* cubic Sn(PF6)2 [Fd-3m]: r2SCAN quadrupolar splitting (QS) of tin-119 0.03 mm/s